RPBE//rev-vdW-DF2 gives the reaction Ti(N(CH3)2)2Cl2* + Al(N(CH3)2)2* → Al(N(CH3)2)2Cl* + Ti(N(CH3)2)2Cl* on Al-terminated Al3Ti(110) an activation barrier from the separately adsorbed reactants of 1.09 eV.
HSE06-D3(BJ)//r2SCAN+rVV10 gives the reaction RuO4 → RuO4* (in which the surface's Si-N bond parts) at a full inhibitor layer of benzenethiol (bound by PhSH + NH2* → C6H5S* + NH3; 3.4 per nm²), less one molecule per cell, on amorphous Si3N4 with 4.3 NH2 and 4.3 NH per nm² (1.16 nm² cell) (remark: not checked against measurements; its edge-sharing tetrahedra may be unusually reactive; one patch of a glass that a learned potential made; other bonds change too; the slab has a lower form) a reaction energy (from the separated reactants to the adsorbed products) of -0.20 eV.
transition-state theory on ωB97M-V//r2SCAN+rVV10 predicts that (cyclopentadienyl)tris(dimethylamido)hafnium adsorbed on a full inhibitor layer of butylphosphonic acid (bound by BuPO3H2 + OH* → PC4H10O3* + H2O; 3.3 per nm²) on amorphous HfO2 with 6.7 OH per nm² (1.19 nm² cell) (remark: not checked against measurements; one patch of a glass that a learned potential made; with estimated vibrations) has a Arrhenius activation energy of molecular desorption (250 °C) of 0.86 eV, a log10 of the rate constant of molecular desorption in s⁻¹ (150 °C) of 8.8, a log10 of the rate constant of molecular desorption in s⁻¹ (250 °C) of 10.8 and a log10 of the rate constant of molecular desorption in s⁻¹ (350 °C) of 12.1.
HISS gives a Sb–H defect pair (Sb_Si–H_i) in elemental silicon (spin-polarized, total moment 0 μB at charge state +2 and 1 μB at charge state +1) (remark: one charge is never the lowest (negative U); the pair isn't bound at some charges; such barriers missed their lab check, and real ones can be far lower) a Marcus capture barrier (electron capture at charge +2) of 0.64 eV and a Marcus capture barrier (hole capture at charge +1) of 2.02 eV.
r2SCAN+rVV10 gives the reaction [C2H3O2]* + Ru(PhEt)(Et-chd) → [C2H3O2]Ru(PhEt)* + Et-chd (Ru(PhEt)(Et-chd) = (1-ethyl-1,4-cyclohexadiene)(ethylbenzene)ruthenium) at a full inhibitor layer of acetic acid (bound by AcOH → C2H3O2* + ½ H2; 5.6 per nm²) on bare TiN(100) (1.78 nm² cell) (remark: not checked against measurements; from a constrained structure, not a true saddle) a transition-state energy (relative to the separated reactants) of 4.60 eV.
B2GP-PLYP-D3(BJ)//ωB97X-D3(BJ) gives gaseous CF3CF2CHF2 (name: 1,1,1,2,2,3,3-heptafluoropropane) (remark: not checked against measurements; the ion is at best metastable) an adiabatic electron affinity (the anion is much stretched) of -0.16 eV and an anion vertical detachment energy (the anion is much stretched) of 3.23 eV.
GGA-PBEsol predicts that wurtzite AlN with Zn on 8.33% of the cation sites and Hf on 8.33% of the cation sites ((0001) film at -3% biaxial strain, one quasi-random Al40Zn4Hf4N48 cell) (remark: not checked against measurements) has a longitudinal sound speed along c at open circuit of 9.32 km/s.
harmonic transition-state theory on optB88-vdW//rev-vdW-DF2 gives the elementary step CH2CH* + * → CH2C* + H* on NiSi2(111) with Si termination (remark: the same calculation in rev-vdW-DF2 missed its lab check on barriers) a log10 of the forward rate constant in s⁻¹ (200 °C) of -3.1, a log10 of the forward rate constant in s⁻¹ (300 °C) of -0.4, a log10 of the forward rate constant in s⁻¹ (400 °C) of 1.4 and a log10 of the backward rate constant in s⁻¹ (300 °C, per site at unit coverages) of 5.0.
rev-vdW-DF2 gives the AlCu (310) surface (space group C2/m, No. 12) (outer planes as cut: Cu/Cu/Al/Cu at depths of 0.0/0.3/0.5/0.8 Å, axes: 12.1 × 4.1 × 6.9 Å) (remark: not checked against measurements) a work function of 4.7 eV.
HSE06 (partly with r2SCAN force constants) + T-matrix and Boltzmann transport predicts that Ge on the Ga site in gallium monoarsenide (q = +1, n_def = 1 × 10²⁰ cm⁻³, no scattering by free carriers) (remark: the same calculation in r2SCAN missed its lab check on dopants that give free carriers) has a mean phonon-defect scattering rate from the mass change alone (0.5 THz) of 1.8e-05 ns⁻¹, a mean phonon-defect scattering rate from the mass change alone (1 THz) of 0.00036 ns⁻¹, a mean phonon-defect scattering rate from the mass change alone (1.5 THz) of 0.0029 ns⁻¹, a mean phonon-defect scattering rate from the mass change alone (2 THz) of 0.024 ns⁻¹, a mean phonon-defect scattering rate from the mass change alone (3 THz) of 0.076 ns⁻¹ and a mean phonon-defect scattering rate from the mass change alone (4 THz) of 0.011 ns⁻¹.
LC-ωPBE-D3(BJ)/SMD//B3LYP-D4 predicts that the aqueous cleavage of the Si-O bond of Si(OSiH3)2Cl-OSiH3 (a cluster model of SiO2) by water (3 further explicit waters, in pure water, associative path) (remark: this method missed its lab check; the change with temperature is unreliable) has a log10 of the Eyring rate per bond in s⁻¹ (80 °C, in pure water) of 1.7 and a log10 of the Eyring rate per bond in s⁻¹ (160 °C, in pure water) of 1.9.
rev-vdW-DF2//r2SCAN+rVV10 gives an inhibitor layer of 1,2,4-triazole (bound by triazole → C2H3N3*) on bare W(110) (1.48 nm² cell) (remark: r2SCAN+rVV10 missed its lab check on layers' densities and losses; sensitive to the site) a saturation coverage (until sites run out or further molecules gain over 2.5 eV less than the first) of 3.4 molecules per nm².
r2SCAN+rVV10 predicts that the reaction Mo(CO)6 → Mo(CO)5* + CO at a full inhibitor layer of 2,2,6,6-tetramethyl-3,5-heptanedione (enol) (bound by Hthd + OH* → C11H19O2* + H2O; 1.4 per nm²) on amorphous SiO2 with 4.1 OH per nm² (1.45 nm² cell) (remark: an unconfirmed saddle; one patch of a glass that a learned potential made; the reference layer relaxed to a lower form; the slab has a lower form) has a reacting Mo-O distance at the transition state of 2.96 Å and a reacting Mo-C distance at the transition state of 3.25 Å.
PBE0-D3(BJ) on a saddle from the learned potential OrbMol-v2 predicts that the gas-phase oxidative addition Rh(EtCp) + H2 → RhH2(EtCp) (remark: not checked against measurements; DFT didn't confirm this saddle) has a transition-state electronic energy relative to the separated reactants (triplet path, step 1 of 2) of -2.1 kJ/mol.
r2SCAN-D4//ωB97X-D3(BJ) gives the gas-phase DI channel e⁻ + SeH(NH2) → 2e⁻ + Se(NH2)⁺ + H (remark: not checked against measurements) a thermochemical threshold energy at 0 K of 11.32 eV.
HISS gives O vacancy in amorphous In–Ga–Zn–O with a cation ratio In:Ga:Zn of 10:1:1 (177-atom model no. 4, EF = E_CBM, chemical potential from ½O2) (remark: a learned potential made the glass; not checked against measurements; the neutral vacancy may ionise in a larger cell) a formation energy at the most stable site (charge 0) of 2.93 eV.
r2SCAN-D4//PBE0-D3(BJ) gives the gas-phase reaction NCCHO → HCN + CO (remark: not checked against measurements) a reaction enthalpy at 298 K of 3.0 kJ/mol.
optB88-vdW//rev-vdW-DF2 predicts that the CH3OH* → CH3* + OH* step on the Ni/Si-terminated NiSi(010) slab (bulk axes ordered b < a < c) (remark: the same calculation in rev-vdW-DF2 missed its lab check) has an activation barrier from the adsorbed reactant of 1.01 eV and an energy of the transition state relative to the gas-phase reactant of 0.16 eV.
r²SCAN predicts that a Ga atom (bonded to 4 O; 3.94 Å from the defect) at interstitial H (charge -1; as H on metal; nearest metals Ga at 1.8 Å, In at 2.0 Å, Zn at 2.5 Å, In at 3.1 Å and Ga at 3.2 Å) in amorphous In-Ga-Zn oxide (In:Ga:Zn = 2:1:1) (remark: not checked against measurements; a learned potential made the glass; usually not the lowest form at this charge; without the cell's charged background, about 0.2 eV higher per unit of positive charge; with the core hole its sign may differ) has an initial-state Ga 1s binding-energy shift (relative to its element's mean in the defect-free film) of -0.24 eV and an initial-state Ga 1s binding-energy shift (relative to the same atom without the defect) of 0.07 eV.
RPBE//rev-vdW-DF2 gives the reaction cyclo[CH(SiI3)CHCHCHCH]* → cyclo[CH(SiI2)CHCHCHCH]* + I* on Si-terminated hexagonal MoSi2(10-11) (remark: not checked against measurements; the surface itself rearranges) a reaction energy (each species adsorbed separately) of -0.31 eV.
binary-encounter-Bethe (BEB) theory on Hartree-Fock orbitals with an ωB97M-V threshold gives gaseous ZnCl(hfac) (name: chloro(hexafluoroacetylacetonato)zinc) (remark: not checked against measurements) a total electron-impact ionization cross section at 12 eV of 0.156 Å², a total electron-impact ionization cross section at 15 eV of 1.18 Å², a total electron-impact ionization cross section at 20 eV of 3.44 Å², a total electron-impact ionization cross section at 30 eV of 9.00 Å², a total electron-impact ionization cross section at 50 eV of 15.6 Å² and a total electron-impact ionization cross section at 70 eV of 18.3 Å².
CCSD(T)//ωB97X-D3(BJ) gives the Cl⁻ + SnCl⁺ ion-pair channel of gas-phase SnCl2 under electron impact (remark: not checked against measurements) a thermochemical threshold energy at 0 K of 7.53 eV.
r2SCAN+rVV10 gives H2O adsorbed on a full inhibitor layer of (dimethylamino)trimethylsilane (bound by SiMe3(NMe2) + H* → SiC3H9* + C2H7N; 2.7 per nm²) on OH-terminated a-WO3 (4.1 OH/nm²) as a model for tungsten native oxide (in-plane cell area 1.46 nm²) (remark: one patch of a glass that a learned potential made) a shortest distance from the molecule's H to the surface's O of 1.91 Å and a net Bader charge of the adsorbed molecule of -0.01 e.
DD-RSH-CAM gives an interstitial Zn atom in GeSi3 (space group P-4m2, No. 115) (ordered phase of the alloy) (remark: a lower state may be missing; this method missed its lab check) a transition level above valence band (+1/0) of 0.50 eV and a transition level below conduction band (+1/0) of 0.39 eV.
a collision-limit estimate on ωB97M(2)//PBE0-D3(BJ) gives the gas-phase reaction HfI2 → HfI + I (remark: not checked against measurements; spin-orbit coupling is treated only roughly) a log10 of an upper bound on the high-pressure rate constant in s⁻¹ (200 °C) of -25.6, a log10 of an upper bound on the high-pressure rate constant in s⁻¹ (300 °C) of -18.2 and a log10 of an upper bound on the high-pressure rate constant in s⁻¹ (400 °C) of -13.0.
CCSD(T)//ωB97X-D3(BJ) predicts that the gas-phase dissociative electron attachment e⁻ + SnCl(NMe2) → SnCl⁻ + NMe2 (remark: not checked against measurements) has a thermochemical threshold energy at 0 K of 1.51 eV.
r2SCAN on r2SCAN+rVV10 geometries predicts that the reaction Al-O + H2O → Al-OH + H-O of one molecule with one Al-O bond in Al2SiO5 in the amorphous state (for one 1.87 Å Al–O linkage taken as typical, its attacked Al having 5 bonds to O and its outgoing O bridging 4 Al at 84°, 123° and 138° to the linkage) (remark: not checked against measurements; a learned potential made the glass; other bonds change too; the search is unsure in glasses with a metal) has an energy of the molecule beside the bond before it reacts (relative to the free gas and the empty glass) of -0.27 eV.
r2SCAN+rVV10 predicts that cation-codoped polar orthorhombic Hf0.5Zr0.5O2 containing Sc (12.5% of cation sites) and Nb (12.5% of cation sites) (zero stress, single Hf12Zr12Sc4Nb4O64 SQS, single domain, axis 1 ∥ long axis, axis 3 ∥ P (fluorite reference)) (remark: not checked against measurements) has an elastic constant C44 of 89 GPa, an elastic constant C55 of 88 GPa and an elastic constant C66 of 128 GPa.
PBEsol + Boltzmann transport with a constant relaxation time predicts that BaIn (space group Cmcm) (r2SCAN structure, axes c < a < b) (remark: the same calculation in r2SCAN missed its lab check on Hall coefficients for a constant mean free path; the mean Hall coefficient's sign depends on the scattering that is assumed) has an ordinary weak-field Hall coefficient at 295 K (negative if electron-like) (field along a) of -17.3 ×10⁻¹⁰ m³/C, an ordinary weak-field Hall coefficient at 295 K (negative if electron-like) (field along b) of -3.64 ×10⁻¹⁰ m³/C, an ordinary weak-field Hall coefficient at 295 K (negative if electron-like) (field along c) of -15.2 ×10⁻¹⁰ m³/C and an ordinary weak-field Hall coefficient at 295 K (negative if electron-like) (averaged over directions) of -12.1 ×10⁻¹⁰ m³/C.
B3LYP-D4/C-PCM gives the transition state in the aqueous oxidation of the Ge-H bond of Ge(GeH3)F2-H (a cluster model of germanium) by peracetic acid (3 further explicit waters, etchant at 1 mol/L, one-step oxidation; at this point: 2 Ge-O bonds form, H-O forms, Ge-H breaks, O-O breaks and 2 H transfers) a Ge-H distance (bond to the leaving group) of 1.650 Å and a magnitude of the imaginary frequency of 853 cm-1.
TASK predicts that RuScSi (space group Pnma, No. 62) (remark: not checked against measurements) has a ballistic conductance per area (across the (001) plane) of 0.539 ×10¹⁵ S/m², a ballistic conductance per area (across the (100) plane) of 0.384 ×10¹⁵ S/m², a ballistic conductance per area (across the (010) plane) of 0.665 ×10¹⁵ S/m², a ballistic conductance per area (across the (110) plane) of 0.599 ×10¹⁵ S/m², a ballistic conductance per area (across the (101) plane) of 0.478 ×10¹⁵ S/m² and a ballistic conductance per area (across the (011) plane) of 0.655 ×10¹⁵ S/m².
ωB97M-V with measured sublimation enthalpies gives the reaction MoCl5(g) + 5/2 CH3CH2OH(g) → Mo(s) + 5/2 CH3CHO(g) + 5 HCl(g), per Mo atom deposited (remark: this method missed its lab check) a reaction enthalpy at 298 K of 0.76 eV.